First-principles data

Calculations on C at the (112̄1)[11̄00] symmetric tilt grain boundary of hcp Ru (1 solute atom per 0.84 nm²) with r²SCAN (remark: not checked against measurements; the host has moments that may be an artifact) yield a FS segregation energy with the solute in its most stable site on either fracture surface, interstitial site in bulk Ru as zero (negative = bound) of -1.72 eV.